Simulation summary

Cu2ZnGeTe2Se2 (C2) / r2SCAN+rVV10 / lattice thermal conductivity along a at 300 K by the Boltzmann equation in r2SCAN 6.76 W/(m K) / lattice thermal conductivity along b at 300 K by the Boltzmann equation in r2SCAN 7.11 W/(m K) / lattice thermal conductivity along c at 300 K by the Boltzmann equation in r2SCAN 7.34 W/(m K) / free path beyond which half of the heat is carried at 300 K by the Boltzmann equation in r2SCAN 134.6 nm / mean lattice thermal conductivity with one isotope of each element at 300 K by the Boltzmann equation in r2SCAN 7.11 W/(m K) / share of the heat-carrying phonons' scattering that is by four-phonon collisions at 300 K by the Boltzmann equation in r2SCAN 13.8 %
copper indium aluminum selenide (CuIn4AlSe8) (P-42m) / r2SCAN+rVV10 / energy of formation -0.69 eV per atom
SbTe2Se6 (C2/m) / r2SCAN+rVV10 / plasma frequency along a 1.84 eV / plasma frequency along b 2.21 eV / plasma frequency along c 1.79 eV / highest plasma frequency of any direction 2.21 eV
perovskite CaSnO3, temperature: 300, mass of: Sn, mass: 91.2 / Boltzmann equation in r2SCAN, with Sn's mass set to 91.2 / mean lattice thermal conductivity at 300 K by the Boltzmann equation in r2SCAN, with one element's mass changed 7.09 W/(m K) / lattice thermal conductivity in its best direction at 300 K by the Boltzmann equation in r2SCAN, with one element's mass changed 7.29 W/(m K) / lattice thermal conductivity in its worst direction at 300 K by the Boltzmann equation in r2SCAN, with one element's mass changed 6.74 W/(m K) / ratio of the best direction's lattice thermal conductivity to the worst's at 300 K by the Boltzmann equation in r2SCAN, with one element's mass changed 1.08 / mean lattice thermal conductivity with one isotope of each element at 300 K by the Boltzmann equation in r2SCAN, with one element's mass changed 7.15 W/(m K) / mean width of the phonons, as a share of their frequency, at 300 K by the Boltzmann equation in r2SCAN, with one element's mass changed 1.88 %
Co9Si4B2 (I-42m) / r2SCAN+DMFT at 600 K with a fixed double counting, paramagnetic, with an assumed rate for phonons (remark: with mostly assumed scattering) / resistivity at 600 K by DMFT 102 μΩ cm / Seebeck coefficient at 600 K by DMFT -13.2 μV/K
scandium zirconium nitride (Sc5Zr3N8) (R-3m), (01-12)-oriented surface / r²SCAN / surface energy 1.51 J/m²
Co-Pt compound Co24Pt5 (I-43m) / r²SCAN / bulk modulus 223 GPa
gadolinium tungsten oxide (Gd2WO6) (P212121) / r²SCAN / energy of formation -3.24 eV per atom [observed: Gd2WO6 (C2/c): formation enthalpy = -2824 kJ/mol]
Ta-Ru compound Ta2Ru (I4/mmm), (110)-oriented surface / r²SCAN / surface energy 2.71 J/m²
iron boride (FeB2) (Pnma), element: Fe / r2SCAN, contact part / contact hyperfine field at Fe 0.00 T
Hf3N (P6322) / r²SCAN / density 13.13 g/cm³ / energy above competing phases -22 meV/atom / cohesive energy 7.02 eV/atom / states at Fermi level 0.24 per eV per atom
ZnAlAsS (R3m) / r2SCANh / electronic permittivity 6.47 / lowest optical vibration at Γ 75 cm⁻¹ / highest vibration at Γ, with the longitudinal shift 459 cm⁻¹
LaSnBO5 (P31) / r²SCAN / lattice thermal conductivity in its best direction at 300 K by the Boltzmann equation in r2SCAN 2.46 W/(m K)
LaSc2S4 (Cmcm) / r²SCAN / least plasma energy over polarisations 1.53 eV / ratio of the second-greatest to the greatest of the three principal plasma energies 0.45 / share of sunlight that a flat surface absorbs 73 % / transmittance of daylight through a film 200 nm thick 39 % / plasmonic quality −ε1/ε2 at 555 nm 0.00 / reflectance at 555 nm 17 %
Ti2SiC MAX phase(10-12) surface / r²SCAN / work function 3.33 eV
GeVO4 (I41md) / r2SCAN+U / calculated band gap 1.50 eV
Pt-Cu compound PtCu3 (Pm-3m) / r²SCAN / bulk modulus 190 GPa
Ag2Ga2SeS3 (C2) / r²SCAN / lattice thermal conductivity in its best direction at 300 K by the Boltzmann equation in r2SCAN 0.86 W/(m K)
chromium aluminum boride (Cr4AlB6) (Cmmm) / r²SCAN / net moment 0.25 μB per atom
indium phosphide (InP) / r2SCAN, from the elastic constants / longitudinal sound speed of a polycrystal 4.93 km/s / shear sound speed of a polycrystal 2.70 km/s / Debye temperature from the elastic constants 301 K [observed: longitudinal speed of sound = 5.13 km/s, transverse speed of sound = 3.1 km/s, Debye temperature = 321 K (zincblende, 300 K)]
gadolinium copper oxide (Gd2CuO4) (I4/mmm) / r2SCAN+U / energy of formation -2.95 eV per atom
L12 TiPd3 / r²SCAN / density 10.33 g/cm³ / energy above competing phases 9 meV/atom / cohesive energy 4.90 eV/atom / states at Fermi level 0.30 per eV per atom
manganese boride (MnB4) (Pnnm) / Meep, on r2SCAN / wire-grid extinction ratio at 365 nm 38.9 dB / wire-grid transmittance at 365 nm 62 %
MgBe2P2 (P-3m1) / r2SCAN+rVV10 / holes' distance to the next band at their edge 0.00 eV / holes' least distance to the next band, among the states near their edge 0.00 eV / distance from the holes' edge to the other spin's 0.00 eV